DFT results

We ran r2SCAN+rVV10 on the etch step (*O)2Si(OH)2 + HF(g) + HF(g) → (*O)SiF(OH)2 + *OH + HF(g) (HF breaking the Si-O back bond, with a second HF as the proton's relay) on hydroxylated (0001) surface of α-quartz SiO2 with 9.7 geminal silanol groups nm⁻² (surface area of 1.44 nm² per cell) (remark: the saddle covers only a later part of the step) and found that its lower bound on the magnitude of the transition-state imaginary frequency is 108 cm⁻¹. We ran harmonic transition-state theory on optB88-vdW//rev-vdW-DF2 on the reaction H2* → 2 H* on Al/Ni-terminated NiAl(110) precovered with 7.5 Al(CH3) per nm² (in-plane cell area 0.94 nm²) (remark: the same calculation in rev-vdW-DF2 missed its lab check on clean surfaces' barriers; the layer rearranges into a higher form than its reference, and a lower one may exist; a lower path, on which other bonds change too, may exist; DFT didn't follow the whole path) and found that its log10(kf/s⁻¹) at 200 °C is -5.4, its log10(kf/s⁻¹) at 300 °C is -2.7, its log10(kf/s⁻¹) at 400 °C is -0.8, its log10 kb (s⁻¹ per site, unit coverages) at 300 °C is -0.3 and its common logarithm of the reaction probability per surface collision from the gas phase at 300 °C, layer blocking not included is -14.2. We ran rev-vdW-DF2 on the dissociation of adsorbed MoO(NH)Cl into adsorbed MoO(NH) and Cl on Mo/N-terminated β-Mo2N(001) (remark: the program warned about an electronic state) and found that its length of the breaking Mo-Cl bond in the transition state is 2.73 Å, its ν_imag of the transition state (magnitude, slab frozen) is 79 cm⁻¹, its q_Bader(ads) at the TS is -1.24 e and its ΔE_ZPE‡ for the forward reaction is -0.02 eV. We ran optB88-vdW//rev-vdW-DF2 on PF3 adsorbed on Si-terminated hexagonal MoSi2(10-11) (remark: the same calculation in rev-vdW-DF2 missed its lab check) and found that its binding energy to the surface (negative if bound) is -1.04 eV and its formation energy relative to HF(g), PH3(g) and H2(g) is -2.58 eV. We ran r2SCAN+rVV10 on pseudomorphic Au on monolayer WSe2 (3 monolayers) and found that its work function is 4.83 eV, its shortest interfacial bond length to substrate Se is 2.59 Å, its Bader atomic charge averaged over the first layer is -0.03 e, its abs(ms) per atom in the topmost layer, Hirshfeld partitioning is 0.00 μ_B and its d-band centre of the outermost atomic layer, referenced to the Fermi energy is -3.28 eV. When the band of the Ge-B stretch of BH2 bonded to two Ge (mixed with the skeletal bend at GeH bonded to B, Ge and two Si; the higher in wavenumber of 2 such; one mode per cell) at the reacting site after the step BH3(g) → BH2* + H* (at the two atoms of one dimer (bare Ge and bare Ge)) on clean Si(001)-2×1 (2.4 nm² cell) is calculated with PBEsol (remark: not checked against measurements; the product may have lower forms), the infrared intensity per cell for polarization perpendicular to the surface is 0.4 km/mol. We ran PBEsol on HSE06 geometries on N on O's site next to Si on In's site in bixbyite In2O3 in Ia-3 (charge +1, spin 1/2, on the In site with 6 O at a mean 2.19 Å, about C1 symmetry, nucleus: In with 1 N at 2.12 Å and 4 O at 2.17 to 2.22 Å, 2.12 Å from the atom with the most spin) (remark: this charge is never the stable one; the sign means little, as η is near 1) and found that its e²Qq/h of ¹¹⁵In is 289 MHz. We ran RPBE//rev-vdW-DF2 on NHNH adsorbed on the Ni(111) surface (remark: the same calculation in rev-vdW-DF2 missed its lab check) and found that its binding energy to the surface (negative if bound) is -0.97 eV and its energy of formation from NH3(g) and H2(g) is 2.28 eV. We ran LAK on r2SCAN geometries on an O atom (bonded to 2 In and 1 Ga; 2.67 Å from the defect) at an O vacancy holding one H (charge -1; as H on metal; the missing O was bonded to 3 In and 1 Ga; nearest metals Ga at 1.3 Å, In at 1.7 Å, In at 2.6 Å, In at 2.6 Å and In at 3.7 Å) in a-InGaO (In:Ga = 3:1) (remark: such values missed their lab check; a learned potential made the glass; metals trap two of the electrons, and in HSE06 such forms are almost never as stable as charge +1) and found that its ¹⁷O quadrupolar coupling constant C_Q is 5.12 MHz. We ran ωB97M-V/SMD//B3LYP-D4 with no outer waters on [MoF(OH)5]2− in water (octahedral triplet, two unpaired electrons) and found that its Mo–F Wiberg bond index is 0.44, its smallest WBI between Mo and coordinated OH⁻ is 0.50 and its WBI_max(Mo–OH) is 0.69. When rock salt AlN with Yb on 33.3% of the cation sites (stress-free, one quasi-random Al32Yb16N48 cell) is calculated with PBEsol (remark: the same calculation in HSE06 missed its lab check; 4f levels left out), the calculated Eg (counting any defect levels) is 1.47 eV. We ran HSE06 on r2SCAN geometries on an O atom (neighbours Ga at 1.78 Å (which has 4 O), Zn at 1.93 Å (4 O), In at 2.21 Å (5 O); 4.03 Å from the defect) at an O vacancy holding one H (charge 0; as H on metal; the missing O was bonded to 1 In, 1 Ga and 2 Zn; nearest metals Ga at 1.8 Å, Zn at 2.1 Å, In at 2.4 Å, Zn at 2.6 Å and Ga at 2.6 Å) in a-InGaZnO4 cooled at a rate of 270 × 10¹² K/s (remark: not checked against measurements; a learned potential made the glass; this form is never the stable one in HSE06) and found that its ¹⁷O isotropic hfcc is -25.3 MHz, its ¹⁷O hyperfine tensor eigenvalue closest to zero is -14.5 MHz, its intermediate-magnitude principal value of the ¹⁷O hyperfine tensor is -14.5 MHz and its largest-magnitude principal component of the oxygen-17 hyperfine interaction is -47.1 MHz.